DFT results

At the DFT (r2SCAN) level, a Ti6C5(0 0 1) slab [No. 12] (terminated by half a plane of C over 3 Ti) shows a surface energy of 3.28 J/m².
According to DFT (r2SCAN), a NbSi(0 1 0) slab [No. 63] (terminated by Si over Nb) has a surface energy of 1.74 J/m².
According to r2SCAN+rVV10, a K2AgTaS4(0 1 1) slab [No. 70] (terminated by K over S) has a surface energy of 0.22 J/m².
At the DFT (r2SCAN) level, a Sr3Sn2O7(0 0 1) slab [No. 139] (terminated by O over Sr) shows a surface energy of 0.86 J/m².
At the DFT (r2SCAN) level, a strontium dialuminate(1 1 0) slab [No. 15] (terminated by AlO over O) shows a surface energy of 1.55 J/m².
According to r2SCAN+rVV10, the (0121) surface of BaSrZn3 [Cmcm] (ending in Ba over Zn (out of Sr2Zn6), Ba, Sr2Zn5 (out of Sr2Zn6) and Ba) has a surface energy of 0.71 J/m².
According to r2SCAN+U, an AgCrF4(1 0 0) slab [No. 14] (terminated by half a plane of Ag over F) has a surface energy of 0.50 J/m².
At the DFT (r2SCAN) level, a CaY5Se6(1 0 -1) slab [No. 12] (terminated by CaY5Se6 over CaY5Se6) shows a surface energy of 0.52 J/m².